Calculated properties

We ran rev-vdW-DF2//r2SCAN+rVV10 on the removal of one surface atom as SiF2(g) on OH-capped Si(111) with 7.8 OH per nm² swapped for F (one OH on every top Si before exchange) (surface unit cell of 1.15 nm²) (remark: not checked against measurements; an upper bound) and found that its lowest removal energy found among the sites, with any ligands supplied by the surface is 4.36 eV.
We ran DFT-PBEsol on the band of the skeletal bend at Hf bonded to three N and S (mixed with the skeletal bend at N bonded to two C and Hf; torsion of CH3 bonded to N; one mode per cell) at the reacting site after the step S-H* + Hf(NMe2)4 → S-Hf(NMe2)3* + HNMe2 on 2×1-reconstructed (100) face of germanium with each row consisting of identically oriented SH–Ge–Ge–H dimers (1.3 nm² supercell) (remark: not checked against measurements; the product may have lower forms; rough, from few k-points) and found that its in-plane IR intensity per cell (x + y) is 45 km/mol.
When polar orthorhombic (Pca21) HfO2 with Ba on 6.25% of the cation sites and compensating vacancies on 3.12% of the O sites ((111) film at -2% biaxial strain, one quasi-random Hf30Ba2O62 cell) is calculated with r2SCAN+rVV10, the mean BEC of Ba is 2.88 e, the mean BEC of Hf is 5.16 e and the mean BEC of O is -2.59 e.
We ran harmonic transition-state theory on r2SCAN+rVV10//rev-vdW-DF2 on the dissociation of adsorbed Ir(CH$_{2}$CHCH$_{2}$)(CO)$_{3}$ into adsorbed Ir(CH$_{2}$CHCH)(CO)$_{3}$ and H on O-precovered Ir(211) (7.7 O atoms per nm²) (1.82 nm² surface supercell) (remark: the same calculation in rev-vdW-DF2 missed its lab check on clean surfaces' barriers; a lower path, on which other bonds change too, may exist; the path may rise further; only an estimate, as no saddle converged; may be too fast, as any rise to the separated fragments isn't counted) and found that its common logarithm of the reaction probability per surface collision from the gas phase at 300 °C, layer blocking not included is 0.0.
We ran optB88-vdW//rev-vdW-DF2 on the reaction HiPr-amd* → iPr-amd* + H* on Al/Cu-terminated θ-CuAl2(101) (HiPr-amd: N,N'-diisopropylacetamidine, iPr-amd: N,N'-diisopropylacetamidinate) (remark: the same calculation in rev-vdW-DF2 missed its lab check) and found that its energy barrier for the surface reaction from the adsorbed initial state is 0.74 eV and its energy of the activated complex relative to the reactant in the gas phase is -0.79 eV.
We ran DFT-r2SCAN on a La–Nb defect pair ($\mathrm{La_{Hf}}$–$\mathrm{Nb_{Hf}}$) in m-hafnium(IV) oxide (net charge 0 e) (remark: such values missed their lab check) and found that its initial-state chemical shift of the oxygen 1s binding energy, referenced to the perfect lattice, for the atom with the higher value of 2 distinct kinds lying 3.0 Å from the centre of the defect is 0.23 eV, its O 1s binding energy shift relative to defect-free bulk in the initial-state approximation (single atom 3.4 Å from the defect centre) is -0.30 eV, its O 1s binding energy shift relative to defect-free bulk in the initial-state approximation (single atom 3.8 Å from the defect centre) is 0.24 eV, its O 1s binding energy shift relative to defect-free bulk in the initial-state approximation (single atom 3.9 Å from the defect centre) is -0.21 eV, its O 1s binding energy shift relative to defect-free bulk in the initial-state approximation (single atom 4.0 Å from the defect centre) is 0.38 eV and its O 1s binding energy shift relative to defect-free bulk in the initial-state approximation (single atom 4.2 Å from the defect centre) is -0.27 eV.
We ran DFT-r2SCAN on Si on Hf's site near the interface of HfO2 on Si(001) (3.1 Å into the amorphous HfO2 from interface 1, the upper (001) face of Si against HfO2, at a site bonded to 6 O, Fermi level at the VBM of Si, against Si and hcp Hf) (remark: one site in one model; not checked against measurements) and found that its E^f (q = 0) is 2.99 eV.
We ran optB88-vdW//rev-vdW-DF2 on RhH(PF$_{3}$)$_{4}$ on NH/Rh(111) at a precoverage of 5.7 NH/nm² (1.57 nm² surface supercell) (remark: the same calculation in rev-vdW-DF2 missed its lab check on clean surfaces; an adsorbed state may be short-lived) and found that its ΔE$_{ads}$ (negative for stable adsorption) is -1.14 eV.
We ran DD-r2SCAN on a vacancy–H defect pair ($\mathrm{V_{Si}}$–$\mathrm{H_{i}}$) in 4H-carborundum (lowest-energy configuration for each charge state) (remark: not checked against measurements) and found that its lowest eigenvalue of the elastic dipole tensor in charge state 0 (positive for lattice expansion) is 3.9 eV, its intermediate eigenvalue of the elastic dipole tensor in charge state 0 (positive for lattice expansion) is 6.3 eV and its maximum eigenvalue of the elastic dipole tensor P$_{ij}$ for q = 0 (positive = expansive) is 7.1 eV.
We ran r2SCAN+rVV10 on one He atom in amorphous Si$_{40}$O$_{70}$ (SiOₓ, x = 1.75) (lowest-energy interstitial site of one cell, centre 3.12 Å from the nearest pristine host atom, shortest contact with the host He···O 3.12 Å, static configuration) (remark: the glass is a bond-switching model; a structure isn't fully relaxed) and found that its QTAIM charge of He is -0.01 e, its max. atomic displ. (host atoms) is 0.02 Å and its ΔE$_{strain}$ of the amorphous host is 0.00 eV.
When an O atom (bonded to 4 Zn; 3.96 Å from the defect) at interstitial H (charge +1; as a hydroxyl; nearest metals Zn at 2.2 Å, Zn at 2.3 Å, Zn at 2.4 Å, Zn at 2.5 Å and Zn at 2.6 Å) in amorphous indium zinc oxide with an atomic In:Zn ratio of 1:5 is calculated with DFT-r2SCAN (remark: not checked against measurements; a learned potential made the glass; without the cell's charged background, about 0.2 eV higher per unit of positive charge; with the core hole its sign may differ), the initial-state O 1s core-level shift (CLS) from the mean O binding energy in the defect-free film is 0.11 eV and the initial-state O 1s core-level shift (CLS) from the same atom's binding energy in the pristine structure is 0.25 eV.
We ran r2SCAN with a full core hole on an O atom (neighbours Ga at 1.86 Å (which has 4 O), Ga at 1.87 Å (4 O), Zn at 1.99 Å (4 O)) in amorphous Ga-Zn oxide (Ga:Zn = 1:1) (defect-free, quenched sample 8, rearranged to a lower form, 1 eV broadening, energy scale calibrated to ZnO's measured peak) (remark: not checked against measurements; a learned potential made the glass) and found that its O K-edge σ$_{abs}$ at peak 1 of 4 is 1.00 Mb, its O K-edge XANES peak height (absolute cross section, 2nd of 4 peaks) is 1.00 Mb, its O K-edge XANES peak cross-section (peak 3 of 4) is 0.99 Mb and its oxygen K-edge X-ray absorption cross section at peak 4 of 4 is 0.48 Mb.